monoclinic ordered Cd0.25Mg0.75S0.875Se0.125 (space group #8) by PBEsol → average distance from the Mg site to its 4 nearest neighbors 2.471 Å
monoclinic Mg7SeSTe5 (space group #8) by r2SCAN → average distance from the Mg site to its 4 nearest neighbors 2.718 Å